Computed values

Q: What does vdW-DF3-opt1 give for monoclinic magnesium metasilicate (C2/m)?
A: The me* is 0.43 mₑ.

Task: estimate the PBEsol result for orthorhombic InScAl3Sb5 (Imm2).
Answer: formation energy from the elements -0.1 eV atom⁻¹

Q: What does BEEF-vdW give for tetragonal BaAcO2Br (I4mm)?
A: The atomic volume is 27 Å3/atom.

Q: What does PBEsol give for hexagonal SrIn5 (P6/mmm) (under +2.25% shear between [11-20] and [0001]) (remark: without LO-TO splitting)?
A: The highest optical phonon frequency at Γ is 132 cm⁻¹.

Task: estimate the rev-vdW-DF2 result for clausthalite (lead monoselenide) (biaxially strained by +1% in the (110) plane, cell otherwise fixed) (remark: without LO-TO splitting).
Answer: highest optical phonon frequency at Γ 43 cm⁻¹
Experimentally, unstrained PbSe (NaCl type, Fm-3m) has a zone-centre TO phonon of 44 cm⁻¹ (77 K).

Task: estimate the PBEsol result for rhombohedral potassium metaphosphate (R3m).
Answer: lowest Γ-point phonon frequency excluding acoustic modes (imaginary reported as negative) -35.27 cm⁻¹

Q: What does PBEsol give for trigonal InMnVCl6 (P312) (remark: doubtful)?
A: The maximum site-projected spin moment is 4.344 μB.

Task: estimate the r2SCAN+D4 result for monoclinic InHOSe (P21/m).
Answer: relative permittivity εr (electronic contribution, averaged over directions) 5.023 and orientationally averaged refractive index in the long-wavelength limit 2.241

Task: estimate the HISS result for cubic Hf3Rh (Fm-3m) (remark: without LO-TO splitting).
Answer: highest optical phonon frequency at Γ 134 cm⁻¹

Task: estimate the HSE06 result for orthorhombic TaIrSi2 (Pmc21).
Answer: atomic volume 14 Å3/atom

Task: estimate the r2SCAN+D3(BJ) result for orthorhombic TaVPt6 (Cmmm).
Answer: density of states within about 0.2 eV of the Fermi energy 0.550 states/eV per atom, DOS spin polarization near EF 27.98 % and maximum site-projected spin moment 1.475 μB

Task: estimate the M06-SX result for orthorhombic ZnGePAs (I212121).
Answer: computed E_gap 1.8 eV

Q: What does PBEsol+D3 give for In2SbPS6 (Pmn21) (remark: doubtful: it includes the strain energy of another functional's geometry)?
A: The formation energy from the elements is -0.5 eV atom⁻¹.

Task: estimate the bond-order (force field) result for monoclinic Cd6Te5Se (Cm) (biaxially strained by +0.75% in the (010) plane) (remark: without LO-TO splitting).
Answer: highest optical phonon frequency at Γ 201 cm⁻¹

Q: What does r2SCAN+rVV10 give for trigonal SnTiS2Se2 (P3m1) (P = 6 GPa)?
A: The atomic volume is 20 Å3/atom.

Q: What does BEEF-vdW give for ZrRuNiGa (F-43m)?
A: The atomic volume is 15 Å3/atom.

Task: estimate the EAM (force field) result for rhombohedral Ta4W (R-3m) (uniaxial [11-20] strain of -4.5%, laterally clamped).
Answer: strain energy Es 39.43 meV atom⁻¹ and uniaxial stress σ (positive in tension) -16.63 GPa

Q: What does WC give for triclinic NaHHfF6 (P1) (remark: doubtful: it includes the strain energy of another functional's geometry)?
A: The formation energy from the elements is -3.0 eV atom⁻¹.

Task: estimate the HISS result for Mn3ZnC (Pm-3m).
Answer: atomic volume 14 Å3/atom

Q: What does rev-vdW-DF2 give for Sr2RuGa (R3m) (at 4.5 GPa)?
A: The density of states within about 0.2 eV of the Fermi energy is 0.852 states/eV per atom and the mean Fermi velocity ⟨vF⟩ is 2.953 10⁵ m/s.

Task: estimate the HSE12 result for cubic elemental ruthenium (Pm-3n) (remark: without LO-TO splitting).
Answer: highest optical phonon frequency at Γ 303 cm⁻¹

Q: What does HSE06 give for monoclinic ordered K2Se0.5S2.5 (Cm)?
A: The computed lowest direct band-gap energy E_dir is 2.208 eV.

Q: What does BEEF-vdW give for tetragonal ScRhAu2 (P4/mmm)?
A: The atomic volume is 17 Å3/atom.

Q: What does rev-vdW-DF2 give for orthorhombic Li2PtO2 (Immm)?
A: The computed lowest direct band-gap energy E_dir is 2.003 eV.

Task: estimate the optB88-vdW result for tetragonal WPtAg (P4/nmm).
Answer: density of states within about 0.2 eV of the Fermi energy 0.431 states/eV per atom

Q: What does MACE-MPA-0 (machine-learned potential) give for orthorhombic Ru5Rh3 (Amm2)?
A: The bulk elastic modulus is 340 GPa.

Q: What does PBEsol give for monoclinic Y4TeSe3F4 (Cm)?
A: The longitudinal acoustic velocity (polycrystalline average) is 4.516 km/s, the speed of sound (shear waves, polycrystal) is 2.299 km/s and the elastic-constant Debye temperature TD is 276.4 K.

Q: What does LDA give for tetragonal PbGe2 (I41/amd)?
A: The density of states within about 0.2 eV of the Fermi energy is 0.198 states/eV per atom.

Q: What does MS0 give for monoclinic SrLi2GeS2Se2 (C2) (biaxially strained by +1% in the (001) plane)?
A: The strain energy Es is 1.060 meV atom⁻¹ and the average in-plane stress (tensile positive) is 0.838 GPa.

Q: What does PBEsol give for MgAuF4 (P21/c) (remark: without LO-TO splitting)?
A: The highest optical phonon frequency at Γ is 483 cm⁻¹.

Q: What does PET-OMAD-S (machine-learned potential) give for CuSnAsTe (R3m)?
A: The formation energy from the elements is -0.1 eV atom⁻¹.

Task: estimate the HSE06+D3(BJ) result for monoclinic ZrTiSe5S (Pm).
Answer: energy of mixing ΔE_mix (reference states: ZrTiS6 and ZrTiSe6, both in space group Pm) 10.03 meV atom⁻¹